Compound, Symmetry, Case, Method, Substitutional energy [eV]
Zn3Mg2O5, R-3m, "Ag replacing Zn (AgZn) (site 2 of 2), 1 in 12", GGA-PBE, 3.31